Computed values

Task: estimate the DFT-PBE result for intermetallic MoNi4Pd4 (I4/mmm).
Answer: formation energy -0.1 eV/atom

Q: What does DFT-PBE give for Ta2WC (tantalum tungsten carbide) (P-3m1)?
A: The formation energy is -0.1 eV/atom.

Task: estimate the r2SCAN+rVV10 result for MnNbV2O6 (manganese niobium vanadium oxide) (R3).
Answer: formation energy -2.6 eV/atom

Q: What does r2SCAN+U give for AgFe2OF5 (Imma)?
A: The formation energy is -2.1 eV/atom.

Task: estimate the hybrid DFT (HSE06) result for CsSrTaO4 (cesium strontium tantalum oxide) (Cmcm).
Answer: formation energy -2.7 eV/atom

Q: What does DFT (r2SCAN) give for elemental silicon?
A: The formation energy is 0.0 eV/atom.

Q: What does DFT (r2SCAN) give for CoIrGe2 (cobalt iridium germanide) (P2_1/m) (non-spin-polarized)?
A: The formation energy is -0.2 eV/atom.

Task: estimate the r2SCAN+rVV10 result for Cs3Sb7 (R-3).
Answer: formation energy -0.4 eV/atom